Calculated properties

Compound & Space group & Case & Method & Remark & Result \\
\hline
Cr at the Σ3 (111)[1-10] symmetric tilt grain boundary in bcc Mo & - & one solute atom per 0.69 nm² & r²SCAN & only its sign was checked against measurements & change in Griffith work of interfacial separation per solute atom (Rice-Wang, negative if embrittling), solute at the energetically preferred site on either fracture surface 0.12 eV; change in work of separation per unit area (solute at its most stable site on either fracture surface) 0.03 J/m2 \\
SiOₓ glass (x = 1.75, simulated as Si$_{40}$O$_{70}$) & - & reaction Si-O + HBr → Si-Br + H-O of one molecule with one Si-O bond, at one 1.62 Å bond picked as typical, with the attacked Si bonded to 4 O, and the leaving O to 2 Si at an angle of 127° to the bond & rev-vdW-DF2 on r2SCAN+rVV10 geometries & the same calculation in r2SCAN+rVV10 missed its lab check on reaction energies; the glass is a bond-switching model; the attacked bond doesn't fully break & ΔE$_{rxn}$ (vs. free molecule + empty glass, negative = favourable) 1.29 eV \\
elementary step Rh(CH$_{2}$CHCH$_{2}$)$_{3}$* → Rh(CH$_{2}$CHCH$_{2}$)$_{2}$(CH$_{2}$CHCH)* + H* on CH$_{2}$CHCH$_{2}$-covered Rh(111) with 1.9 preadsorbed CH$_{2}$CHCH$_{2}$ per nm² & - & 1.57 nm² cell & r2SCAN+rVV10//rev-vdW-DF2 & the same calculation in rev-vdW-DF2 missed its lab check on clean surfaces' barriers; the barrier may be far too high, as the path may not begin at the reactant's lowest pose; the clean surface was searched harder than the layer; the slab's lower magnetic state isn't used & difference in gas-referenced transition-state energy between the covered and clean surfaces (covered − clean) 0.19 eV \\
Al4 Ca1 & I4/mmm, no. 139 & rearranged defect that started as C on the Al site, begun on the 4d Al site & r2SCAN + defect scattering theory & not checked against measurements; a host atom left its site as it relaxed; may depend on the cell's size & direction-averaged residual resistivity per atomic percent in the dilute limit 70.1 μΩ cm per at.%; a-axis residual resistivity per atomic percent in the dilute limit 46.9 μΩ cm per at.%; residual resistivity increase per at.% of defects along [001], dilute limit 116 μΩ cm per at.% \\
cluster of 6 molybdenum atoms on hydroxylated monoclinic HfO$_{2}$($\bar{1}$11) with 2.3 terminal OH per nm² and 2.3 bridging OH per nm² & - & lowest form found, unreacted with the surface & HSE06+D3(BJ)//r2SCAN+rVV10 & the same calculation in r2SCAN+rVV10 missed its lab check; rests on an intact structure that is metastable against reacting with the surface & binding energy per atom relative to free atoms (positive = bound) 3.41 eV; fragmentation energy into adsorbed clusters of 4 and 2 atoms 3.05 eV \\
Al1 Rh1 & Pm$\bar{3}$m, no. 221 & vacancy-mediated migration of Bi, on Rh's site, paired with a vacancy of Rh, rich limits set by the pure elements or spontaneous vacancies, ignoring other compounds & RPBE on r2SCAN geometries & the same calculation in r2SCAN missed its lab check; may not be converged with the cell's size; an upper bound; diffusion in real samples may be far faster & activation energy for diffusion including vacancy formation in the rhodium-rich limit 4.24 eV; activation energy for diffusion including vacancy formation in the aluminum-rich limit 2.66 eV \\
RhH(CO)$_{4}$ + Ga(CH$_{3}$)$_{3}$ → Rh(CH$_{3}$)(CO)$_{4}$ + GaH(CH$_{3}$)$_{2}$ (gas-phase ligand exchange) & - & - & ωB97X-D3(BJ) & - & molar reaction entropy Δ$_{r}$S at T = 298 K and p = 1 bar -5.8 J/(mol K); zero-point energy difference (products minus reactants) 0.9 kJ mol⁻¹ \\
(2×1)-reconstructed silicon (100) surface with one chlorine atom bonded to each dimer atom & - & one impact of a neutral 25 eV F atom, incident along the normal, aimed at a point 0.1 Å from the highest Si atom, on a line that passes 0.75 Å from Cl 1.9 Å above the top and 0.10 Å from Si at the top, slab at 0 K, depths below the host's highest atom, negative above it & r2SCAN molecular dynamics & one trajectory, not a mean & E$_{k}$(projectile) at t = 0.6 fs 25.37 eV; E$_{k}$(projectile) at t = 4.5 fs 25.45 eV; E$_{k}$(projectile) at t = 8.4 fs 25.36 eV; E$_{k}$(projectile) at t = 12.4 fs 22.68 eV; E$_{k}$(projectile) at t = 16.3 fs 12.92 eV; E$_{k}$(projectile) at t = 17.1 fs 12.16 eV \\
OH-terminated amorphous SiO$_{2}$ (4.1 OH nm⁻²) & - & band of the antisymmetric Si-O stretch of O bonded to two Si (one mode per cell) at the reacting site after the step O-H* + SiMe3(NC4H8) → O-SiMe2(NC4H8)* + CH4, 1.5 nm² cell & r2SCAN+rVV10 & such values missed their lab check in r2SCAN+rVV10; one small patch, and a learned potential made the glass; the product may have lower forms & harmonic frequency 1133 cm⁻¹; harmonic freq. (deuterated, H → D) 1138 cm⁻¹ \\
missing O atom with N added, near the boundary of amorphous Al$_{2}$O$_{3}$ on amorphous InGaZn$_{4}$O$_{7}$ & - & 1.0 Å into the amorphous InGaZn4O7 from interface 1 & TASK & one site in one model; one charge is only metastable; the glass itself may hold the carrier; a nearby site is lower; a lower state of another sort isn't counted; includes a wider rearrangement of the stack; an unsure charge correction; the same calculation in HSE06 missed its lab check & +5/+2 trap level above the valence band edge of amorphous InGaZn$_{4}$O$_{7}$ -0.01 eV \\
aqueous conversion of [MoO2(C2HO4)(C2H2O4)(C2O4)]⁻ (distorted octahedral, singlet, ligand bound by 4 carboxyl O, protonated at carboxyl O ×3) to [MoO2(C2HO4)3(H2O)]⁻ (octahedral, singlet, ligand bound by 3 carboxyl O, protonated at carboxyl O ×3) & - & balanced by liquid water; ligand, in any protonation state: oxalate & LC-ωPBE-D3(BJ)/SMD//B3LYP-D4 with no outer waters & not checked against measurements & standard-state Gibbs free energy change (25 °C) 16.6 kJ mol⁻¹ \\
amorphous ternary oxide containing indium and gallium in a mole ratio of 1 to 2 & - & O atom (bonded to 1 In and 2 Ga; 3.77 Å from the defect) at interstitial H (charge +1; as a hydroxyl; nearest metals Ga at 2.3 Å, Ga at 2.7 Å, In at 2.7 Å, Ga at 2.8 Å and Ga at 2.9 Å) & LAK on r2SCAN geometries & such values missed their lab check; a learned potential made the glass; includes a lasting rearrangement of the glass & nuclear quadrupole coupling constant C_Q of ¹⁷O 5.68 MHz \\
clean (10$\bar{1}$0) surface of wurtzite ZnO & - & surface Zn atom (bonded to 3 O, and to Cl of the adsorbate; level with the adsorbate-free surface's top heavy atom; Zn-O 1.94 to 2.08 Å, Zn-adsorbate Cl 2.29 Å) beside reacted HCl (split into Cl (on Zn) and H (on O)), coverage 0.75 per nm² & r2SCAN on r2SCAN+rVV10 geometries & other products may be lower & ground-state Bader charge of Zn 1.26 e; net Bader charge of the core-ionized zinc atom, core-hole charge included 1.83 e \\
gaseous SiF2(hmds) & - & name: (bis(trimethylsilyl)amido)difluorosilicon & ωB97M-V//ωB97X-D3(BJ) & not checked against measurements & adiabatic IE with rearrangement upon ionization 5.23 eV \\
B2 Nb1 & P6/mmm, no. 191 & Sc on the Nb site (ScNb) & r²SCAN & not checked against measurements; the ideal crystal is unstable in this method & dissolution energy of Sc with elemental bulk Sc and Nb as reference states -1.49 eV \\
wurtzite AlN & P63mc & S on N's site next to a vacancy of Al, net spin 1 μB at charge -1 and 0 μB at charge -2 & DD-r2SCAN + one-dimensional multiphonon theory with HSE06 coupling & from an extrapolated curve; other routes probably dominate; such values missed their lab check badly, and real capture can be far faster & direct MPE hole capture cross section at 300 K (initial charge -2) 3.8e-23 cm² \\
one H-for-Al substitution 1.1 Å deep in Al$_{3}$Ti(110) with Al termination & - & H sits at the side of the vacancy, whose formation is included & rev-vdW-DF2 & - & H height above the topmost atoms of the clean surface -0.17 Å; shift of H from its lattice site 1.53 Å; d$_{min}$(H–Ti) 1.87 Å; d$_{min}$(H–Al) 2.00 Å; AIM atomic charge q_H -0.74 e; max. host atom displacement 0.17 Å \\
interstitial H in amorphous Ga-Zn oxide (Ga:Zn = 2:1) & - & 168-atom sample no. 1 & HSE06 + transition-state theory with r2SCAN prefactors & a learned potential made the glass; the activation energy is too high, to judge by measurements & log₁₀(D / cm² s⁻¹) at 100 °C for E$_{F}$ = E$_{CBM}$, including trapping at q = -1 -16.1 \\
amorphous multicomponent oxide with In, Ga and Zn cations in a mole ratio of 1:3:6 & - & Ga atom (bonded to 5 O at 1.89 to 1.97 Å), defect-free, quenched sample 5 & LAK on r2SCAN geometries & such values missed their lab check; a learned potential made the glass & nuclear quadrupole coupling constant C_Q of ⁷¹Ga -13.4 MHz \\
Ga1 In1 O4 Zn1 & P2/m, no. 10 & vacancy–Al defect pair (VIn–AlZn), with its cations ordered, on the In site with 6 O neighbours at a mean 2.19 Å, net spin 1 μB at charge -1 and 0 μB at charge -2 & HSE06 + one-dimensional multiphonon theory & such values missed their lab check badly, and real capture can be far faster & electron capture cross-section σ$_{n}$ at 300 K via direct multiphonon emission, defect charge q = -1 before capture 4e-18 cm²; electron capture cross-section σ$_{n}$ at 150 K via direct multiphonon emission, defect charge q = -1 before capture 8.1e-19 cm²; electron capture cross-section σ$_{n}$ at 450 K via direct multiphonon emission, defect charge q = -1 before capture 8.5e-18 cm²; nonradiative electron capture coefficient at 300 K, direct multiphonon emission, for a center initially in charge state -1 9.4e-11 cm³/s; E$_{a}$ of the electron capture cross section around 300 K, defect initially in charge state -1 0.05 eV \\
(0001) surface of fluorinated α-Al$_{2}$O$_{3}$, 15.3 F atoms/nm² & - & ligand transfer F* + SiBr4 → Br* + SiFBr3, which hands Br to a top Al atom (originally bonded to 3 O and 3 F), 1.37 nm² cell & transition-state theory on RPBE//r2SCAN+rVV10 & r2SCAN+rVV10 missed its lab check on barriers; a higher saddle may lie on the way; a surface atom is also pulled from its site & log10 of the rate per empty site in s⁻¹ for gas-phase reactant at 1 Torr crossing the barrier at 150 °C -31.7; log10 of the rate per empty site in s⁻¹ for gas-phase reactant at 1 Torr crossing the barrier at 250 °C -25.4; log10 of the rate per empty site in s⁻¹ for gas-phase reactant at 1 Torr crossing the barrier at 350 °C -21.1 \\
amorphous ternary oxide containing indium and zinc in a mole ratio of 2 to 1 & - & O atom (bonded to 2 In and 2 Zn; 3.34 Å from the defect) at interstitial H (charge -1; as H on metal; nearest metals Zn at 1.7 Å, In at 1.9 Å, Zn at 2.8 Å, Zn at 3.0 Å and Zn at 3.4 Å) & r²SCAN & such values missed their lab check; a learned potential made the glass; usually not the lowest form at this charge; includes a lasting rearrangement of the glass & nuclear quadrupole coupling constant C_Q of ¹⁷O 4.72 MHz; electric field gradient asymmetry parameter 0.40 \\
breaking of the Zr-O bond in a cluster model of ZrO$_{2}$, Zr(OH)$_{3}$-OZr(OH)$_{3}$, on reaction with H$_{3}$PO$_{4}$ in the aqueous phase & - & no further explicit waters, etchant at 1 mol/L, a path on which the metal first binds the new group & r2SCAN-D4/SMD//B3LYP-D4 & this method missed its lab check; in ωB97M-V/SMD it lies below a neighboring minimum, so is no barrier from that side; includes the metal's uptake of water; the metal may hold too few waters; forms with a further bridge, which can be much lower, were left out & ΔG‡(TS1) vs. separated reactants (Zr–O formation, 25 °C) -31.7 kJ mol⁻¹; free energy of the hydrogen-transfer transition state TS2 with respect to the isolated reactants at 25 °C -38.8 kJ mol⁻¹ \\
amorphous In-Ga-Zn oxide (In:Ga:Zn = 2:3:1) & - & O atom (bonded to 2 Ga and 1 Zn; 2.97 Å from the defect) at an O vacancy holding one H (charge +1; as H on metal; the missing O was bonded to 2 Ga and 1 Zn; nearest metals Ga at 1.7 Å, Ga at 1.7 Å, Zn at 2.6 Å, Ga at 3.5 Å and Zn at 3.5 Å) & HSE06 on r2SCAN geometries & such values missed their lab check; a learned potential made the glass; includes a lasting rearrangement of the glass & nuclear quadrupole coupling constant C_Q of ¹⁷O 5.42 MHz \\